Computed values

Crystal & Space group & Case & Functional & Result \\
\hline
zinc-blende AlP & - & (001) in-plane biaxial strain of +2.25% & PET-OMAD-S (machine-learned potential) & lowest optical-branch frequency at the BZ center (negative for an imaginary mode) 417.1 1/cm \\
BaPbTi$_{2}$O$_{6}$ & Amm2 & uniaxially strained by -1.6% along [001] & GGA-PBEsol & longest Ba bond length in the first coordination shell 2.865 Å; mean ε$_{trans}$ 0.254 % \\
Cs$_{4}$Co$_{3}$ZnF$_{12}$ & C2 & - & PBE+U & magnetic moment 0.5 μB per atom \\
GaNbO$_{4}$ & Cmmm & - & GGA-PBE & heat of formation -2.4 eV/atom \\
Al$_{2}$PSb & P$\bar{4}$m2 & uniaxially strained by +2.4% along [100] & PBE+D3 & mean atomic volume 25 Å^3/atom \\
NiCuSn$_{2}$ & P$\bar{6}$m2 & - & GGA-PBE & DOS within ~0.2 eV of E$_{F}$ 0.400 states/eV per atom \\
Cs$_{2}$AgSbBr$_{6}$ & P4/mmm & P4/mmm ordered phase, 67% dissimilar pairs & GGA-PBEsol & energy relative to the Fm$\bar{3}$m ordering 22.99 meV per atom \\
ScIn$_{2}$P$_{2}$As & P$\bar{6}$m2 & - & PBE+D3(BJ) & mean atomic volume 27 Å^3/atom \\